crystal & space group & method & result \\
\hline
monoclinic In$_3$ClF$_2$ & P2$_1$/m, no. 11 & r²SCAN+rVV10 & modulus of rigidity 11 GPa; E-modulus 28 GPa \\
cubic KMgF$_3$(110) grown on tetragonal AgAlS$_2$(101) & - & r²SCAN+rVV10 with HSE06 band edges & valence band offset (KMgF$_3$ relative to AgAlS$_2$) -5.07 eV; conduction band offset (KMgF$_3$ relative to AgAlS$_2$) 1.54 eV \\
trigonal MgBr$_2$(0001) grown on tetragonal SnO(001) & - & r²SCAN+rVV10 with HSE06 band edges & valence band offset (MgBr$_2$ relative to SnO) -3.55 eV; conduction band offset (MgBr$_2$ relative to SnO) 1.67 eV \\
tetragonal BiOCl(001) grown on tetragonal BaTe$_3$(001) & - & r²SCAN+rVV10 with HSE06 band edges & valence band offset (BiOCl relative to BaTe$_3$) -1.86 eV; conduction band offset (BiOCl relative to BaTe$_3$) 0.121 eV \\